Crystal	Case	Method	Result
second intermediate in the aqueous cleavage of the Si-P bond of SiH2(OH)-PH2 (a cluster model of phosphorus-doped silicon) by NH2O⁻	3 further explicit waters, etchant at 1 mol/L, associative path; at this point: with the bond broken and a new group on the center	B3LYP-D4/C-PCM	d(Si–P) for the bond to the leaving group 4.216 Å
first transition state in the aqueous oxidation of the Si-P bond of SiH2(OH)-PH2 (a cluster model of phosphorus-doped silicon) by ClO⁻	3 further explicit waters, etchant at 1 mol/L, multistep oxidation; at this point: Si-O forms	B3LYP-D4/C-PCM	d(Si–P) for the bond to the leaving group 2.270 Å; magnitude of the unstable-mode frequency 90 1/cm; length of the forming Si–O bond 2.367 Å; attack angle relative to the bond to the leaving group 81 deg